First-principles data

| compound | space group | functional | theoretical absorption edge offset above E$_g$ [eV] | E$_{onset}$ (direct absorption, α = 10/μm) [eV] | absorption coefficient at 589 nm from direct transitions [per μm] | limiting efficiency of a 0.5-micrometre-thick solar cell based on the direct absorption spectrum [%] |
|---|---|---|---|---|---|---|
| orthorhombic In$_4$Se$_3$ | Pnnm | r2SCAN+rVV10 shifted to the HSE06 gap | 0.03 | 1.77 | 22 | 17.3 |